Computed values

Formula & Case & Method & Remark & Valence band edge referenced to the upper vacuum level [eV] & Conduction-band minimum (CBM) measured from the upper-surface vacuum level [eV] \\
\hline
bilayer of MoSiGeN4 (N-Si-N-Mo-N-Ge-N from the bottom) on MoSi2N4 in AbBcBbA BcCaCcB stacking & registry given bottom first, anions in caps, strained to a shared lattice constant a & LDA & not checked against measurements & -5.875 & -4.490 \\